Calculated properties

Compound & Symmetry & System & Method & Calculated band gap [eV] \\
\hline
Ga3Al2P5 & C2 & - & DFT-LDA & 1.53 \\
YAl3O6 & - & (100) film, about 10 Å thick (on the ordered crystal's own axes), with Lu for the outermost Al & MS1 & 0.78 \\